First-principles data

compound & system & theory & remark & result \\
\hline
clean (001) surface of monoclinic WO$_3$ & ordered monolayer of the thiol C6HF5S (R-SH → RS* + H*, R = pentafluorophenyl, H* on a surface anion), surface density 3.69 molecules per nm², 2 in each cell & r2SCAN+rVV10 on rev-vdW-DF2 geometries & not checked against measurements; protons moved, so the layer isn't quite the equation's product & average reaction energy per adsorbate (uncoated surface and gas as reference, negative = favourable) -1.07 eV \\
bare Al(111) & ordered monolayer of the alcohol C4H10O (R-OH → RO* + ½ H2, R = butyl), 4.15 molecules per nm², 2 per cell & BEEF-vdW on rev-vdW-DF2 geometries & not checked against measurements; a thicker slab binds a little more weakly & average reaction energy per adsorbate (uncoated surface and gas as reference, negative = favourable) -1.18 eV \\
bare wurtzite ZnO(10$\bar{1}$0) & ordered monolayer of the phosphonic acid C2H7O3P (R-PO(OH)2 → RPO3H* + H*, R = ethyl, H* on a surface anion), surface density 3.98 molecules per nm², 2 in each cell & optB88-vdW on rev-vdW-DF2 geometries & not checked against measurements; a proton has passed between the heads, so the equation gives their average form & average reaction energy per adsorbate (uncoated surface and gas as reference, negative = favourable) -3.23 eV \\
clean rutile GeO$_2$ (110) surface & ordered monolayer of the thiol C10H5F17S (R-SH → RS* + H*, R = 1H,1H,2H,2H-perfluorodecyl, H* on a surface anion), surface density 2.24 molecules per nm², 2 in each cell & optB88-vdW on rev-vdW-DF2 geometries & not checked against measurements; sensitive to the slab's thickness & average reaction energy per adsorbate (uncoated surface and gas as reference, negative = favourable) -2.62 eV \\
bare RuAl(110) & ordered monolayer of the phosphonic acid C12H27O3P (R-PO(OH)2 → RPO3H* + ½ H2, R = dodecyl), 3.19 molecules per nm², 2 per cell & optB88-vdW on rev-vdW-DF2 geometries & not checked against measurements; r2SCAN+rVV10's magnetism here may be an artefact & average reaction energy per adsorbate (uncoated surface and gas as reference, negative = favourable) -3.44 eV \\
β-Si3N4(0001) with 6.0 OH and 6.0 NH per nm² & ordered monolayer of the aminosilane C10H16F9NSi (O-H* + R-SiMe2(NMe2) → O-SiMe2R* + HNMe2, R = 1H,1H,2H,2H-perfluorohexyl), 2 molecules per nm², 1 per cell & optB88-vdW on rev-vdW-DF2 geometries & not checked against measurements; the uncoated surface has a lower, rebuilt form & average reaction energy per adsorbate (uncoated surface and gas as reference, negative = favourable) -1.47 eV \\
clean Ir(111) single-crystal surface & ordered monolayer of the thiol C11H25NS (R-SH → RS* + ½ H2, R = 11-aminoundecyl), surface density 3.93 molecules per nm², 1 in each cell & rev-vdW-DF2 & not checked against measurements; a thicker slab probably binds a little more strongly & average reaction energy per adsorbate (uncoated surface and gas as reference, negative = favourable) -2.75 eV; area-normalized reaction energy with respect to the uncoated substrate and the vapor (negative values favorable) -10.8 eV/nm² \\
clean Cu(100) single-crystal surface & ordered monolayer of the phosphonic acid C6H2F5O3P (R-PO(OH)2 → RPO3H* + ½ H2, R = pentafluorophenyl), surface density 2.63 molecules per nm², 1 in each cell & rev-vdW-DF2 & not checked against measurements & average reaction energy per adsorbate (uncoated surface and gas as reference, negative = favourable) -1.83 eV; area-normalized reaction energy with respect to the uncoated substrate and the vapor (negative values favorable) -4.8 eV/nm²; φ (uncoated substrate) 4.81 eV \\
bare rutile TiO2(110) & ordered monolayer of the carboxylic acid C7H6O2 (R-COOH → RCOO* + H*, R = phenyl, H* on a surface anion), 2.61 molecules per nm², 1 per cell & optB88-vdW on rev-vdW-DF2 geometries & not checked against measurements; sensitive to the slab's thickness & average reaction energy per adsorbate (uncoated surface and gas as reference, negative = favourable) -2.14 eV \\
uncoated TiN(100) substrate & ordered monolayer of the thiol C7H8S (R-SH → RS* + ½ H2, R = benzyl), surface density 3.74 molecules per nm², 1 in each cell & rev-vdW-DF2 & not checked against measurements & average reaction energy per adsorbate (uncoated surface and gas as reference, negative = favourable) -1.56 eV; area-normalized reaction energy with respect to the uncoated substrate and the vapor (negative values favorable) -5.8 eV/nm²; φ (uncoated substrate) 3.20 eV \\
bare Co(0001) & ordered monolayer of the thiol C18H38S (R-SH → RS* + ½ H2, R = octadecyl), 5.44 molecules per nm², 2 per cell & rev-vdW-DF2 & not checked against measurements & average reaction energy per adsorbate (uncoated surface and gas as reference, negative = favourable) -3.15 eV; area-normalized reaction energy with respect to the uncoated substrate and the vapor (negative values favorable) -17.1 eV/nm²; φ (uncoated substrate) 5.23 eV \\
hydroxylated α-Al2O3(0001), with 15.3 bridging OH per nm² & ordered monolayer of the aminosilane C10H12F5NSi (O-H* + R-SiMe2(NMe2) → O-SiMe2R* + HNMe2, R = pentafluorophenyl), 2.56 molecules per nm², 2 per cell & BEEF-vdW on rev-vdW-DF2 geometries & not checked against measurements & average reaction energy per adsorbate (uncoated surface and gas as reference, negative = favourable) 0.13 eV \\
uncoated GaN(10$\bar{1}$0) substrate & ordered monolayer of the phosphonic acid C2H7O3P (R-PO(OH)2 → RPO3H* + H*, R = ethyl, H* on a surface anion), surface density 2.43 molecules per nm², 2 in each cell & rev-vdW-DF2 & not checked against measurements; protons moved, so the layer isn't quite the equation's product & average reaction energy per adsorbate (uncoated surface and gas as reference, negative = favourable) -5.20 eV; area-normalized reaction energy with respect to the uncoated substrate and the vapor (negative values favorable) -12.7 eV/nm² \\
SiO$_2$(0001) (α-quartz, 9.7 geminal SiOH/nm²) & ordered monolayer of the silanetriol C7H10O3Si (O-H* + R-Si(OH)3 → O-Si(OH)2R* + H2O, R = benzyl), surface density 3.25 molecules per nm², 2 in each cell & r2SCAN+rVV10 on rev-vdW-DF2 geometries & not checked against measurements; the silanes aren't cross-linked & average reaction energy per adsorbate (uncoated surface and gas as reference, negative = favourable) -0.79 eV \\
bare rutile SnO2(110) & ordered monolayer of the thiol C11H24OS (R-SH → RS* + H*, R = 11-hydroxyundecyl, H* on a surface anion), 3.11 molecules per nm², 2 per cell & r2SCAN+rVV10 on rev-vdW-DF2 geometries & not checked against measurements; sensitive to the slab's thickness & average reaction energy per adsorbate (uncoated surface and gas as reference, negative = favourable) -3.05 eV \\
clean Rh(111) single-crystal surface & ordered monolayer of the phosphonic acid C10H6F17O3P (R-PO(OH)2 → RPO3H* + ½ H2, R = 1H,1H,2H,2H-perfluorodecyl), surface density 2.68 molecules per nm², 1 in each cell & optB88-vdW on rev-vdW-DF2 geometries & not checked against measurements & average reaction energy per adsorbate (uncoated surface and gas as reference, negative = favourable) -2.45 eV \\
bare tetragonal SrTiO3(001), TiO2-ended & ordered monolayer of the phosphonic acid C4H11O3P (R-PO(OH)2 → RPO3H* + H*, R = butyl, H* on a surface anion), surface density 2.2 molecules per nm², 2 in each cell & rev-vdW-DF2 & not checked against measurements & average reaction energy per adsorbate (uncoated surface and gas as reference, negative = favourable) -3.36 eV; area-normalized reaction energy with respect to the uncoated substrate and the vapor (negative values favorable) -7.4 eV/nm² \\
uncoated AlN(10$\bar{1}$0) substrate & ordered monolayer of the carboxylic acid C12H25NO2 (R-COOH → RCOO* + H*, R = 11-aminoundecyl, H* on a surface anion), surface density 3.24 molecules per nm², 1 in each cell & r2SCAN+rVV10 on rev-vdW-DF2 geometries & not checked against measurements & average reaction energy per adsorbate (uncoated surface and gas as reference, negative = favourable) -5.72 eV \\
clean Ni(111) single-crystal surface & ordered monolayer of the phosphonic acid C11H25O4P (R-PO(OH)2 → RPO3H* + ½ H2, R = 11-hydroxyundecyl), surface density 4.81 molecules per nm², 1 in each cell & r2SCAN+rVV10 on rev-vdW-DF2 geometries & not checked against measurements & average reaction energy per adsorbate (uncoated surface and gas as reference, negative = favourable) -2.81 eV; φ (uncoated substrate) 5.02 eV \\
pristine Ta-terminated θ-TaN (0001) surface & ordered monolayer of the thiol C8H18S (R-SH → RS* + ½ H2, R = octyl), surface density 3.84 molecules per nm², 2 in each cell & BEEF-vdW on rev-vdW-DF2 geometries & not checked against measurements; the uncoated surface has a lower, rebuilt form & average reaction energy per adsorbate (uncoated surface and gas as reference, negative = favourable) -2.94 eV \\
bare WC(0001), ending in W & ordered monolayer of the amine C18H39N (R-NH2 → RNH2*, R = octadecyl), 3.9 molecules per nm², 2 per cell & BEEF-vdW on rev-vdW-DF2 geometries & not checked against measurements & average reaction energy per adsorbate (uncoated surface and gas as reference, negative = favourable) -1.86 eV; φ (uncoated substrate) 5.11 eV \\
clean Au(111) single-crystal surface & ordered monolayer of the phosphonic acid C7H9O3P (R-PO(OH)2 → RPO3H* + ½ H2, R = benzyl), surface density 3.43 molecules per nm², 1 in each cell & optB88-vdW on rev-vdW-DF2 geometries & not checked against measurements; without the herringbone reconstruction & average reaction energy per adsorbate (uncoated surface and gas as reference, negative = favourable) -1.07 eV \\
bare Ag(111) & ordered monolayer of the phosphonic acid C6H7O3P (R-PO(OH)2 → RPO3H* + ½ H2, R = phenyl), 3.47 molecules per nm², 1 per cell & optB88-vdW on rev-vdW-DF2 geometries & not checked against measurements & average reaction energy per adsorbate (uncoated surface and gas as reference, negative = favourable) -1.58 eV \\
hydroxylated (001) surface of monoclinic HfO$_2$, with 7.6 bridging OH per square nanometre & ordered monolayer of the silanetriol C18H40O3Si (O-H* + R-Si(OH)3 → O-Si(OH)2R* + H2O, R = octadecyl), surface density 3.79 molecules per nm², 1 in each cell & rev-vdW-DF2 & not checked against measurements; the silanes aren't cross-linked & average reaction energy per adsorbate (uncoated surface and gas as reference, negative = favourable) -2.55 eV; area-normalized reaction energy with respect to the uncoated substrate and the vapor (negative values favorable) -9.7 eV/nm² \\
uncoated MgO(100) substrate & ordered monolayer of the sulfonic acid C12H26O3S (R-SO3H → RSO3* + H*, R = dodecyl, H* on a surface anion), surface density 4.55 molecules per nm², 2 in each cell & rev-vdW-DF2 & not checked against measurements & average reaction energy per adsorbate (uncoated surface and gas as reference, negative = favourable) -2.89 eV; area-normalized reaction energy with respect to the uncoated substrate and the vapor (negative values favorable) -13.1 eV/nm² \\
clean Ta(110) single-crystal surface & ordered monolayer of the thiol C6H5F9S (R-SH → RS* + ½ H2, R = 1H,1H,2H,2H-perfluorohexyl), surface density 3.26 molecules per nm², 1 in each cell & rev-vdW-DF2 & not checked against measurements & average reaction energy per adsorbate (uncoated surface and gas as reference, negative = favourable) -3.36 eV; area-normalized reaction energy with respect to the uncoated substrate and the vapor (negative values favorable) -10.9 eV/nm²; φ (uncoated substrate) 5.00 eV \\
uncoated RuO$_2$(110) substrate & ordered monolayer of the amine C8H19N (R-NH2 → RNH2*, R = octyl), surface density 2.55 molecules per nm², 1 in each cell & r2SCAN+rVV10 on rev-vdW-DF2 geometries & not checked against measurements; r2SCAN+rVV10's magnetism here may be an artefact; without spin, though the layer may be magnetic & average reaction energy per adsorbate (uncoated surface and gas as reference, negative = favourable) -2.86 eV \\
bare W$_2$N(001) crystallizing in the tetragonal β-Mo$_2$N type & ordered monolayer of the thiol C4H10S (R-SH → RS* + ½ H2, R = butyl), surface density 5.46 molecules per nm², 1 in each cell & r2SCAN+rVV10 on rev-vdW-DF2 geometries & not checked against measurements; the uncoated surface has a lower, rebuilt form & average reaction energy per adsorbate (uncoated surface and gas as reference, negative = favourable) -2.67 eV \\
clean Ti(0001) single-crystal surface & ordered monolayer of the carboxylic acid C7H6O2 (R-COOH → RCOO* + ½ H2, R = phenyl), surface density 4.49 molecules per nm², 2 in each cell & optB88-vdW on rev-vdW-DF2 geometries & not checked against measurements; r2SCAN+rVV10's magnetism here may be an artefact; a carboxylate has bent over, and binds through its carbon too; without spin, though the layer may be magnetic & average reaction energy per adsorbate (uncoated surface and gas as reference, negative = favourable) -5.43 eV \\
uncoated NiAl(110) substrate & ordered monolayer of the amine C10H6F17N (R-NH2 → RNH2*, R = 1H,1H,2H,2H-perfluorodecyl), surface density 2.47 molecules per nm², 2 in each cell & optB88-vdW on rev-vdW-DF2 geometries & not checked against measurements & average reaction energy per adsorbate (uncoated surface and gas as reference, negative = favourable) -2.07 eV \\
4H-SiC(0001), with one OH on each top Si atom & ordered monolayer of the silanetriol C6H3F5O3Si (O-H* + R-Si(OH)3 → O-Si(OH)2R* + H2O, R = pentafluorophenyl), 3.49 molecules per nm², 2 per cell & rev-vdW-DF2 & not checked against measurements; on the hexagonally stacked one of this polytype's two terraces; the silanes aren't cross-linked & average reaction energy per adsorbate (uncoated surface and gas as reference, negative = favourable) -0.31 eV; area-normalized reaction energy with respect to the uncoated substrate and the vapor (negative values favorable) -1.1 eV/nm² \\
bare Nb(110) & ordered monolayer of the carboxylic acid C7H6O2 (R-COOH → RCOO* + ½ H2, R = phenyl), 5.21 molecules per nm², 2 per cell & BEEF-vdW on rev-vdW-DF2 geometries & not checked against measurements; a carboxylate has bent over, and binds through its carbon too & average reaction energy per adsorbate (uncoated surface and gas as reference, negative = favourable) -2.16 eV \\